According to r2SCAN+rVV10, wurtzite AlN containing 16.7 at.% boron relative to total cations ((0001) film, +1% biaxial strain, one Al40B8N48 SQS) (remark: this method missed its lab check) has an optical permittivity perpendicular to c of 4.37 and an optical permittivity along c of 4.51.
According to r2SCAN, AlN (aluminum nitride) (P6_3mc) (wurtzite, (0001)[1-100] shear at a fixed hydrostatic pressure of 8 GPa, other stress components relaxed, stress and strain relative to the hydrostatic state) has a distance between the Al-N neighbours that the load stretches most (at 0% shear strain) of 1.865 Å, a distance between the Al-N neighbours that the load stretches most (at 1.4% shear strain) of 1.868 Å, a distance between the Al-N neighbours that the load stretches most (at 3.5% shear strain) of 1.873 Å, a distance between the Al-N neighbours that the load stretches most (at 7% shear strain) of 1.882 Å, a distance between the Al-N neighbours that the load stretches most (at 10.5% shear strain) of 1.891 Å and a distance between the Al-N neighbours that the load stretches most (at 14% shear strain) of 1.902 Å.
At the rev-vdW-DF2 level, solid Co2(CO)8 (molecular crystal, space group P21/m, 4 formula units per primitive cell) shows a density of 2.077 g/cm³, a lattice constant along the unique axis of 15.428 Å and a lowest optical phonon wavenumber at Γ of 20 cm-1.
According to rev-vdW-DF2, CH2CH2I on Mo(110) with 2.7 preadsorbed CH2CHCH2 per nm² (simulation cell of 1.12 nm² in the surface plane) (remark: this method missed its lab check on clean surfaces) has a formation energy (against CH4(g), HI(g) and H2(g)) of 0.90 eV.
According to DD-PBE0 + transition-state theory with r2SCAN prefactors, oxygen vacancy (V_O) in a-Ga2O3 (180-atom supercell, sample 6) (remark: a learned potential made the glass; not checked against measurements; corrected for the glass's own relaxation) has a log10 of the defect's diffusivity in cm²/s (charge +2, at 100 °C) of -25.7, a log10 of the defect's diffusivity in cm²/s (charge +2, at 200 °C) of -20.4, a log10 of the defect's diffusivity in cm²/s (charge +2, at 300 °C) of -17.0 and a log10 of the defect's diffusivity in cm²/s (charge +2, at 400 °C) of -14.7.
At the r2SCAN level, a C interstitial defect (C_i) in low quartz (SiO2) (total magnetic moment 1 μB for q = -1 and 0 μB for q = -2) (remark: such barriers missed their lab check, and real ones can be far lower) shows a classical capture barrier from the configuration-coordinate curves (electron capture at charge -1) of 0.10 eV and a Marcus capture barrier (electron capture at charge -1) of 0.10 eV.
At the r2SCAN+rVV10 level, thiophene adsorbed on bare monoclinic WO3(001) (0.92 intact molecules per nm²) shows a shortest bond from adsorbate S to surface W of 3.02 Å and a largest change in S-C bond length on adsorption of 0.014 Å.
According to r2SCAN+rVV10, Al0.75Sc0.25N:Ga (8.33 cat%), layered hexagonal structure with the layers fixed flat (pinned to the wurtzite polymorph's (0001) surface mesh, biaxial in-plane strain of -3%, cation disorder from a single Al32Sc12Ga4N48 SQS) (remark: not checked against measurements) has a lattice constant a of 3.127 Å and a lattice constant c of 4.720 Å.
According to one-shot HSE06 on r2SCAN+rVV10 orbitals and geometries, a free-standing (110) film of 4 cation layers cut from rutile (P42/mnm) TiO2 (bare) (remark: this method missed its lab check; the k-mesh can miss a band edge) has an ionisation energy (from the bulk band edge, mean of both faces) of 8.15 eV.
According to PBE0-D3(BJ)/SMD//B3LYP-D4 with 12 explicit outer waters, aqueous complex formation ([La(HO2)(H2O)7]^2+ + HO2^- = [La(HO2)2(H2O)5]^+ + 2 H2O) (ligand, in any protonation state: peroxide) (remark: the same calculation in ωB97M-V/SMD missed its lab check; the method's mean absolute error on like measurements is 2.2 log units) has a log10 of the binding constant at 25 °C of 2.9.
At the RPBE level, niobium at the Mo(110)//bcc Ta(110) coincidence interphase boundary (1 solute per 0.63 nm², 9:8 surface unit cell match, twist angle 19.5°, Ta strain 1.1% and 1.1%) (remark: the same calculation in r2SCAN missed its lab check; an idealized interface, with no sites tried inside the Ta; an atom of the conductor has entered the other material) shows a Rice-Wang change in the work of separation per solute atom (negative if embrittling) (solute on the Ta fracture surface) of 1.38 eV.
At the transition-state theory on HSE06-D3(BJ)//r2SCAN+rVV10 level, the reaction C4H9S* + H* → BuSH at a full inhibitor layer of butanethiol (bound by BuSH + OH* → C4H9S* + H2O; 3.3 per nm²) on amorphous HfO2 film surface with an areal OH density of 6.7/nm² (lateral cell area: 1.19 nm²) (remark: r2SCAN+rVV10 missed its lab check on layers' densities and losses; one patch of a glass that a learned potential made) shows a Arrhenius activation energy of the forward reaction (250 °C) of 0.96 eV, a log10 of the rate constant of the forward reaction in s⁻¹ (250 °C) of 3.4, a log10 of the reverse rate constant in s⁻¹ (250 °C) of 12.6, a Arrhenius activation energy of desorption of the gaseous product (250 °C) of 1.45 eV and a log10 of the rate constant of desorption of the gaseous product in s⁻¹ (250 °C) of 3.7.
According to transition-state theory on rev-vdW-DF2//r2SCAN+rVV10, the reaction SiHCl(g) + H* → SiH2Cl* (insertion in a surface bond) at a surface Si atom at a step's edge on Si(001)-(2×1):H with non-rebonded SB steps (4.73 nm² slab cell) (remark: not checked against measurements) has a log10 of the rate of crossing the barrier in s⁻¹ (from the gas at 1 Torr, per free site, 400 °C) of 4.3, a log10 of the rate of crossing the barrier in s⁻¹ (from the gas at 1 Torr, per free site, 600 °C) of 3.7, a log10 of the rate of crossing the barrier in s⁻¹ (from the gas at 1 Torr, per free site, 800 °C) of 3.3, a log10 of the rate of crossing the barrier in s⁻¹ (from the gas at 1 Torr, per free site, 1000 °C) of 3.1, a log10 of the rate constant of crossing the barrier in s⁻¹ (from the adsorbed state, 400 °C) of 10.9 and a log10 of the rate constant of crossing the barrier in s⁻¹ (from the adsorbed state, 600 °C) of 11.3.
According to LAK on r2SCAN geometries, a Zn atom (neighbours O at 1.95 and 2.02 Å; H at 1.75 Å; nearest metal In at 2.54 Å; 1.55 Å from the defect) at an O vacancy holding one H (charge -1; as H on metal; the missing O was bonded to 2 In, 1 Ga and 1 Zn; nearest metals Zn at 1.6 Å, In at 2.0 Å, In at 2.7 Å, Ga at 3.3 Å and Zn at 3.4 Å) in a-InGaZnO4 at a low density of 5.53 g/cm³ (remark: such values missed their lab check; a learned potential made the glass; metals trap two of the electrons, and in HSE06 such forms are almost never as stable as charge +1; includes a lasting rearrangement of the glass) has a quadrupole coupling C_Q of ⁶⁷Zn of 37.9 MHz and a field-gradient asymmetry η of 0.25.
According to scalar-relativistic MP2, the isolated neutral Si–Si diatomic system (lowest-energy electronic solution found, vs. two non-interacting atoms) (remark: not checked against measurements) has an interaction energy (1.5 Å apart) of 4.297 eV, an interaction energy (1.6 Å apart) of 1.375 eV, an interaction energy (1.8 Å apart) of -1.670 eV and an interaction energy (2 Å apart) of -2.873 eV.
According to B2GP-PLYP-D3(BJ)//ωB97X-D3(BJ), the gas-phase dissociative electron attachment e⁻ + AlMe2Cl → AlMe2 + Cl⁻ (remark: not checked against measurements) has a thermochemical threshold energy at 0 K of 1.72 eV.
At the scalar-relativistic r2SCAN level, a pair of neutral Li and S atoms in vacuum (lowest electronic state found, positive when S carries the partial positive charge) shows a dipole moment (0.6 Å apart) of 0.41 D, a dipole moment (0.7 Å apart) of 0.46 D, a dipole moment (0.8 Å apart) of 0.14 D, a dipole moment (0.9 Å apart) of -0.87 D, a dipole moment (1 Å apart) of -2.42 D and a dipole moment (1.1 Å apart) of -3.01 D.
According to r2SCAN, CaF2 (Fm-3m) (fluorite-type structure, in tension along [111], other stresses relaxed) (remark: past the first instability in r2SCAN) has a shortest Ca-F distance (among the unstrained crystal's neighbours, at the highest stress) of 2.32 Å, a longest Ca-F distance (among the unstrained crystal's neighbours, at the highest stress) of 2.70 Å, a shortest F-F distance (among the unstrained crystal's neighbours, at the highest stress) of 2.79 Å and a longest F-F distance (among the unstrained crystal's neighbours, at the highest stress) of 2.80 Å.
According to ωB97M-V//r2SCAN+rVV10, the ligand transfer F* + Al(CH3)3 → CH3* + AlF(CH3)2, which hands CH3 to a top Sr atom (originally bonded to 7 F) on SrF2(111) (1.29 nm² cell) (remark: r2SCAN+rVV10 missed its lab check on barriers; no saddle was found; the ligand ends on another atom) has an activation barrier (from the adsorbed state) of 2.75 eV.
At the PBE0-D3(BJ)/SMD//B3LYP-D4 level, the aqueous oxidation of the Ge-Ge bond of Ge(GeH3)(OH)2-GeH3 (a cluster model of germanium) by peracetic acid with HF (1 mol dm⁻³ preassociated etchant, 3 further water molecules treated explicitly, oxidation in more than one elementary step) (remark: this method missed its lab check; the change with temperature is unreliable; B3LYP-D4 and ωB97M-V disagree, so the saddle may be misplaced; ωB97M-V's barriers for Ge and SiGe are far above those from measured etch rates) shows a log10 of the Eyring rate per bond in s⁻¹ (80 °C, 1 mol/L of preassociated etchant) of 0.3.
According to ωB97X-D3(BJ), gaseous CuCl(PF3)⁺ (doublet, cation of: chloro(trifluorophosphine)copper) has a Cu-Cl distance of 2.081 Å, a Cu-P distance of 2.278 Å and a Cl-Cu-P angle of 154 degrees.
At the ωB97M-V//ωB97X-D3(BJ) level, the dissociation of LaCl3(OH2)⁻ into LaCl2(OH2)⁻ and Cl in the gas phase (remark: not checked against measurements) shows a dissociation energy at 0 K of 5.44 eV.
At the DD-r2SCAN level, a vacancy of In in bixbyite In2O3 (Ia-3) (on the In site with 6 O neighbours at a mean 2.19 Å, net spin 3 μB at charge +2 and 2 μB at charge +1) (remark: the same atoms are lower as another defect; the spin is unsure; such values missed their lab check) shows an emission width at 0 K (electron capture at charge +2) of 0.49 eV.
At the r2SCAN ΔSCF level, the O atom (of those within 4 Å) whose 1s level changes most at interstitial H (charge -1) in amorphous Ga-Zn oxide (Ga:Zn = 1:5) (remark: not checked against measurements; a learned potential made the glass; some sites include a lasting rearrangement of the glass; most sites probably have a lower form) shows a scatter (1σ) of the core-level O 1s binding-energy shift (over 8 sites) of 0.56 eV.